Gd6BiO12 (space group R-3); r²SCAN; formation energy: -3.2 eV per atom
Ag₂ZnSnTe₃S (space group Cm, #8), holes; HSE06 + spin-orbit coupling; highest power factor over relaxation time (300 K): 12 ×10¹⁰ W/(m K² s); highest power factor over relaxation time (600 K): 31 ×10¹⁰ W/(m K² s); highest power factor over relaxation time (900 K): 48 ×10¹⁰ W/(m K² s)